crystal & case & theory & remark & co-adsorption energy of the two molecules in the initial state, with negative values meaning binding [eV] & reaction energy with both reactants and products at infinite separation [eV] & reaction energy from separated reactants to separated products, best site found [eV] & pre-desorption reaction energy, from separated reactants to adsorbed products [eV] & energy required to desorb both gaseous products [eV] \\
\hline
SiO$_2$(101) surface (α-cristobalite) bearing 4.9 OH/nm² as single silanols & reaction O-SiH2(NEt2)* + H2O + H2O → O-SiH2(OH)* + HNEt2 + H2O (co-reactant's ligand exchange; following O-H* + SiH2(NEt2)2 → O-SiH2(NEt2)* + HNEt2; the grafted Si is bonded to one O of the surface), surface cell area 1.63 nm² & ωB97M-V//r²SCAN+rVV10 & not checked against measurements & -1.02 & -0.41 & -0.47 & -1.13 & 0.73 \\